First-principles data

Task: estimate the ωB97X-D3(BJ) result for gaseous SiMe3(NCO)⁺ (doublet, cation of: (isocyanato)trimethylsilane).
Answer: shortest Si-C distance (center to ligand) 1.834 Å, longest Si-C distance (center to ligand) 2.192 Å, Si-N distance 1.661 Å, smallest C-Si-C angle 100 degrees, largest C-Si-C angle 121 degrees and smallest C-Si-N angle 98 degrees